First-principles data

* interstitial H near the interface of amorphous SiO2 on amorphous InGaZnO4 (model 2), 1.5 Å into the amorphous SiO2 from interface 1, bonded to 1 O at charge +1, bonded to 1 O at charge -1: HSE06 (remark: one site in one model; one charge is only metastable; includes a wider rearrangement of the stack; the H stays a proton, with its electrons on the stack's own atoms; its depth differs with its charge; this method missed its lab check) (+1/-1) charge transition level above the VBM of amorphous InGaZnO4 3.39 eV, E_CBM(a-InGaZnO4) − ε(+1/-1) -0.77 eV, (+1/-1) charge transition level above the VBM of amorphous SiO2 4.78 eV, E_CBM(a-SiO2) − ε(+1/-1) 2.69 eV
* V_O near the a-Al2O3/a-InGaZnO4 interface, 2.5 Å deep in a-InGaZnO4, measured from interface 2: r2SCAN (remark: one site in one model; one charge is only metastable; the glass itself may hold the carrier; a nearby site is lower; a lower state of another sort isn't counted; a lower structure may be missing; the same calculation in HSE06 missed its lab check) (+2/+1) charge transition level above the VBM of amorphous InGaZnO4 2.25 eV
* V_O near the a-HfO2/a-InGaZnO4 interface, site with 1 Hf, 1 In and 1 Zn neighbors in amorphous InGaZnO4, 0.7 Å away from interface 1: r2SCAN (remark: one site in one model; a metastable level in HSE06; the glass itself may hold the carrier; a nearby site is lower; a lower state of another sort isn't counted; the same calculation in HSE06 missed its lab check) (+1/0) charge transition level above the VBM of amorphous InGaZnO4 1.36 eV